Simulation summary

OsAl [Pm-3m], vacancy-assisted Pd migration, occupying the Os lattice site, associated with a missing Os atom | optB86b-vdW on r2SCAN geometries (remark: the same calculation in r2SCAN missed its lab check; an upper bound) | Ea for diffusion at constant cv 2.75 eV
V2AlC [P6_3/mmc], vacancy-assisted La migration, occupying the Al lattice site, associated with a missing Al atom | optB86b-vdW on r2SCAN geometries (remark: the same calculation in r2SCAN missed its lab check; may not be converged with the cell's size) | Ea for diffusion at constant cv -0.02 eV
RuAl [Pm-3m], vacancy-assisted Ta migration, Ta substituting for Ru together with an Ru vacancy as the initial state, whose lowest-energy solute-vacancy complex places Ta on an Al site | optB86b-vdW on r2SCAN geometries (remark: the same calculation in r2SCAN missed its lab check; an upper bound) | Ea for diffusion at constant cv 2.01 eV
HfC [Fm-3m], vacancy-assisted Ru migration, occupying the C lattice site, associated with a missing C atom | RPBE on r2SCAN geometries (remark: the same calculation in r2SCAN missed its lab check) | Ea for diffusion at constant cv 1.96 eV
CuAl2 [I4/mcm], vacancy-assisted Pt migration, Pt substituting for Al together with an Al vacancy as the initial state, whose lowest-energy solute-vacancy complex places Pt on an Cu site | PBEsol on r2SCAN geometries (remark: the same calculation in r2SCAN missed its lab check) | Ea for diffusion at constant cv 0.61 eV
NbC [Fm-3m], vacancy-assisted In migration, occupying the Nb lattice site, associated with a missing Nb atom | r2SCAN (remark: this method missed its lab check; an upper bound) | Ea for diffusion at constant cv 4.06 eV
NbAl3 [I4/mmm], vacancy-assisted Fe migration, occupying the Al lattice site, associated with a missing Al atom | RPBE on r2SCAN geometries (remark: the same calculation in r2SCAN missed its lab check) | Ea for diffusion at constant cv 1.11 eV
RuTi [Pm-3m], vacancy-assisted Cd migration, occupying the Ru lattice site, associated with a missing Ru atom | optB86b-vdW on r2SCAN geometries (remark: the same calculation in r2SCAN missed its lab check; an upper bound) | Ea for diffusion at constant cv 3.80 eV